First-principles data

formula; symmetry; functional; result
Rh2Ga2Sn; P-3m1, trigonal; PET-OMat-S (machine-learned potential); "Hill shear modulus 26.90 GPa; Young's modulus E in the Hill approximation 75.04 GPa; elastic tensor component C11 167.5 GPa; elastic tensor component C12 82.27 GPa; elastic tensor component C13 89.84 GPa; elastic tensor component C33 220.5 GPa"
CaZn2Cu4; I4/mmm; PET-OMAD-S (machine-learned potential); "Hill shear modulus 36.65 GPa; Young's modulus E in the Hill approximation 97.15 GPa; elastic tensor component C11 143.3 GPa; elastic tensor component C12 81.62 GPa; elastic tensor component C13 51.37 GPa; elastic tensor component C33 178.6 GPa"
BeCu2GeSe4; I-42m, tetragonal; PET-OMAD-S (machine-learned potential); "Hill shear modulus 33.59 GPa; Young's modulus E in the Hill approximation 86.96 GPa; elastic tensor component C11 96.82 GPa; elastic tensor component C12 54.94 GPa; elastic tensor component C13 56.73 GPa; elastic tensor component C33 104.0 GPa"
KLu2F7; Cmmm, orthorhombic; SevenNet-0 (machine-learned potential); "Hill shear modulus 22.44 GPa; Young's modulus E in the Hill approximation 60.49 GPa; highest Γ-point phonon frequency of the simulation cell 516.6 cm-1; Poisson's ratio νH in the Hill approximation 0.348; polycrystalline longitudinal elastic wave velocity vl 4.246 km s⁻¹; speed of sound (shear waves, polycrystal) 2.051 km s⁻¹"